Computed values

the LaPdP(11-20) surface in P6₃/mmc (t_film = 4.2 Å) was studied in DFT-r2SCAN, where its conduction band minimum below the vacuum level equals 3.00 eV.

the InAl₃P₃As(010) surface in Cm (t_film = 4.0 Å) was studied in DFT (LDA), where its conduction band minimum below the vacuum level equals 3.89 eV.

Within r2SCAN+D3(BJ)-ATM, the NaLi₄NBr₂(11-20) surface in R-3m (t_film = 7.6 Å) is found to have a conduction band minimum below the vacuum level of 1.79 eV.

Within DFT-r2SCAN, the Na₂Cu₂ZrS₄(010) surface in C2/m (t_film = 5.5 Å) is found to have a conduction band minimum below the vacuum level of 3.17 eV.

Within HSEsol, a (010) film of Cu2SiS3 (about 11 Å thick (on the ordered crystal's own axes), with O for the outermost S) is found to have a conduction band minimum below the vacuum level of 3.95 eV.

Within r2SCAN+rVV10, a two-dimensional crystal of Mn₂SnS₆ in C2/m (2 layers thick) is found to have a conduction band minimum below the vacuum level of 5.59 eV.

Within DFT (LDA), a sheet of In3GaSe3S in Pm (2 layers) (remark: doubtful) is found to have a conduction band minimum below the vacuum level of 4.68 eV.

Within DFT-r2SCAN, the InB₂P₂As(11-20) surface in P3m1 (t_film = 7.0 Å) is found to have a conduction band minimum below the vacuum level of 4.46 eV.

The (10-10) facet of cesium chlorostannate (Cs₂SnCl₆) in P-3m1 (t_film = 6.2 Å) was studied in DFT (LDA), where its conduction band minimum below the vacuum level equals 3.47 eV.

the MgCd₂SSe₂(100) surface in Cmc2₁ (t_film = 18.9 Å) was studied in DFT-r2SCAN, where its conduction band minimum below the vacuum level equals 4.20 eV.

Within DFT-HSE06, the W₂RuSe₄(100) surface in P-1 (t_film = 13.1 Å) is found to have a conduction band minimum below the vacuum level of 4.12 eV.

Within DFT-r2SCAN, the (001) facet of strontium tellurate (SrTeO₄) in Pbcn (t_film = 7.6 Å) is found to have a conduction band minimum below the vacuum level of 4.08 eV.

A neutral missing palladium atom in a sheet of palladium(II) selenite (PdSeO₃) (40-atom supercell) was studied in HISS (remark: doubtful), where its conduction band minimum below the vacuum level equals 6.42 eV.

Within HISS, the LaAl₃O₆(001) surface in C2/c (t_film = 5.4 Å) is found to have a conduction band minimum below the vacuum level of 1.15 eV.

the Cd₂OS(010) surface in Cm (t_film = 3.9 Å) was studied in DFT-PBEsol, where its conduction band minimum below the vacuum level equals 4.19 eV.

Within DFT-PBEsol, the YAgS₂(001) surface in P-42₁m (t_film = 8.2 Å) is found to have a conduction band minimum below the vacuum level of 3.57 eV.

Within HISS, the Sn₂Si₅(100) surface in C2/m (d_slab = 16.4 Å, hydrogen termination) is found to have a conduction band minimum below the vacuum level of 3.79 eV.

Within DFT-PBEsol, the (110) facet of potassium fluoride (KF) in Pm-3m (t_film = 9.0 Å) is found to have a conduction band minimum below the vacuum level of 0.70 eV.

In experiments on Bi2Te3 (R-3m), the electron affinity is 5.2 eV. Within r2SCAN+rVV10, a two-dimensional crystal of dibismuth tritelluride (Bi₂Te₃) in Pnma (2 layers thick) is found to have a conduction band minimum below the vacuum level of 4.18 eV.

the ZnSnPSb(010) surface in Cc (t_film = 12.7 Å) was studied in TM, where its conduction band minimum below the vacuum level equals 4.38 eV.

the In₃AlO₆(11-20) surface in P-6m2 (t_film = 5.1 Å) was studied in DFT-PBEsol, where its conduction band minimum below the vacuum level equals 4.81 eV.

Within DFT (LDA), a two-dimensional crystal of arsenious oxide (As₂O₃) in C2 (3 layers thick) is found to have a conduction band minimum below the vacuum level of 2.56 eV.

Within DFT-HSE06, the K₆O₂Se(11-20) surface in P-31m (t_film = 6.9 Å) is found to have a conduction band minimum below the vacuum level of 0.99 eV.

A substitutional titanium impurity at the arsenic site in a sheet of InAsS₃ (1 out of 4) was studied in DFT-r2SCAN (remark: doubtful), where its conduction band minimum below the vacuum level equals 5.31 eV.

Within DFT (LDA), the ScGa₂AlO₆(001) surface in C2/c (t_film = 5.2 Å) is found to have a conduction band minimum below the vacuum level of 4.75 eV.

The (010) surface of Rb2SnZn2Te4 in C2/m (4.4 Å film) was studied in HISS+SOC, where its conduction band minimum below the vacuum level equals 2.66 eV.

Within DFT-HSE06, the In₂SeS(110) surface in Pmn2₁ (t_film = 7.6 Å) is found to have a conduction band minimum below the vacuum level of 4.57 eV.

A (110)-oriented film of Ba₂CaTeO₆ (thickness of about 12 Å, with substitution of the outermost O by S) was studied in HISS+SOC, where its conduction band minimum below the vacuum level equals 3.52 eV.

Within DFT-PBEsol, the GaAlSb₂(110) surface in I-42d (t_film = 4.3 Å) is found to have a conduction band minimum below the vacuum level of 3.83 eV.

A sheet of Ta2Cr2O11 in R-3m (2 layers) was studied in TM, where its conduction band minimum below the vacuum level equals 6.38 eV.

Within BEEF-vdW, a two-dimensional crystal of CoSb₂O₃Br₂ is found to have a conduction band minimum below the vacuum level of 4.76 eV.

The (001) surface of NiWO4 in P21/c (5.0 Å film) was studied in DFT-HSE06, where its conduction band minimum below the vacuum level equals 4.20 eV.